DFT results

[HSE12s] Ta2Rh5Ni (space group Pbam), V(Rh)⁰ (site 3 of 3), 32-atom cell: N(E) within ~0.4 eV of EF = 0.450 states/eV per atom
[r2SCAN] Ti4CrN5 (space group R-3m): N(E) within ~0.4 eV of EF = 0.380 states/eV per atom, spin polarization near EF = -7.55 %, maximum atom-resolved spin moment = 2.397 μ_B
[r2SCAN] SnGe6 (space group Imm2), As(Ge) (site 2 of 7), 1 in 24: N(E) within ~0.4 eV of EF = 0.147 states/eV per atom
[r2SCAN] ZrNbCo4 (space group F-43m): N(E) within ~0.4 eV of EF = 1.089 states/eV per atom, spin polarization near EF = 6.87 %
[PBEsol] LiSr3Ru2O9 (space group P-3), W substituting for Sr (site 1 of 2), 1 in 9: N(E) within ~0.4 eV of EF = 0.502 states/eV per atom
[r²SCAN+rVV10] Ba2Pd3AgIn4 (space group C222): N(E) within ~0.4 eV of EF = 0.547 states/eV per atom
[r2SCAN] Pd3Pt5Si2Ge6 (space group Pm), neutral Pd-on-Pt antisite (next to 5 Ge, 2 Pd, 2 Pt and 1 Si), 32-atom cell: N(E) within ~0.4 eV of EF = 0.268 states/eV per atom
[r2SCAN] Fe2Pt2Ni3 (space group I4/mmm), Ir(Pt), 1 in 10: N(E) within ~0.4 eV of EF = 0.956 states/eV per atom, spin polarization near EF = -62.11 %, net magnetic moment of the simulation cell (spin only) = 45.5 μ_B, maximum atom-resolved spin moment = 3.176 μ_B